We ran PET-OMat-S (machine-learned potential) on La2AsSe in No. 123 and found that its configurational energy (Pmmn ordering taken as zero) is 4.877 meV per atom.
When TaPt2Ni in No. 119 is calculated with rev-vdW-DF2, the near-Fermi-level density of states (DOS, window half-width ≈ 0.2 eV) is 0.397 states/eV per atom, the average electron speed at the Fermi level is 4.680 10⁵ m/s and the energy difference ΔE with respect to the Pmmn phase is 65.61 meV per atom.
We ran r²SCAN+D3(BJ) on C5H5BrClN in No. 29 (at 0.5 GPa) and found that its conduction-band effective mass is 3.11 m_e.
We ran r²SCAN on LaPdAl in No. 12 and found that its mean distance between the palladium site and the 7 closest atoms is 2.765 Å.